Computed values

At the r2SCAN level, SnHf$_3$CN (P-3m1, trigonal) shows a spectral extent of optical hyperbolicity of 0.00 eV and an average interband ε₂ between 800 and 2500 nm of 38.